| formula | space group | case | method | remark | surface energy per unit area [J/m2] |
|---|---|---|---|---|---|
| MnCo2Si2 | P-3m1, #164 | (0001) facet | DFT-r2SCAN | - | 1.6 |
| TlBi15O8F32 | P1 | (1-11) surface | r2SCAN+rVV10 | may be polar | 0.6 |